- the reaction N2H4* → 2 NH2* on Rh(111) precovered with 1.9 (MeCp) per nm², 1.57 nm² cell: harmonic transition-state theory on rev-vdW-DF2 (remark: this method missed its lab check on clean surfaces' barriers; any barrier to entering the layer is left out) common logarithm of the reaction probability per surface collision from the gas phase at 300 °C, layer blocking not included 0.0
- elementary step MoI₄* → MoI₃* + I* on tetragonal MoSi₂(112) (Si termination) with CH₃ pre-adsorbed at 6.5 per nm², slab cell with a surface area of 1.24 nm²: harmonic transition-state theory on r2SCAN+rVV10//rev-vdW-DF2 (remark: the same calculation in rev-vdW-DF2 missed its lab check on clean surfaces' barriers; the layer has a lower arrangement that the search missed; the barrier may be far too high, as the path may not begin at the reactant's lowest pose; the surface itself rearranges; the layer rearranges into a higher form than its reference, and a lower one may exist; close to its periodic image, so may depend on the cell's size; may include a further rebuilding of the surface; getting through the layer probably has a higher barrier; may be too fast, as any rise to the separated fragments isn't counted) common logarithm of the reaction probability per surface collision from the gas phase at 300 °C, layer blocking not included -12.7
- reaction MoCp2Cl2* → MoCpCl2* + (Cp)* on Mo(110) precovered with 9.1 CO per nm², slab cell with a surface area of 1.75 nm²: harmonic transition-state theory on rev-vdW-DF2 (remark: this method missed its lab check on clean surfaces' barriers; the barrier may be far too high, as the path may not begin at the reactant's lowest pose; any barrier to entering the layer is left out; no saddle, and the path may rise further; may be too fast, as any rise to the separated fragments isn't counted) common logarithm of the reaction probability per surface collision from the gas phase at 300 °C, layer blocking not included 0.0
- reaction Ir(MeCp)(cod)* → Ir(cyclo[CCH2CH2CHCHCH2CH2CH])(MeCp)* + H* on Ir(111) precovered with 3.7 NH per nm², 1.61 nm² cell, cod: 1,5-cyclooctadiene: harmonic transition-state theory on r2SCAN+rVV10//rev-vdW-DF2 (remark: the same calculation in rev-vdW-DF2 missed its lab check on clean surfaces' barriers; the layer has a lower arrangement that the search missed; the search may have missed a lower arrangement of the layer; any barrier to entering the layer is left out; may be too fast, as any rise to the separated fragments isn't counted) common logarithm of the reaction probability per surface collision from the gas phase at 300 °C, layer blocking not included -0.9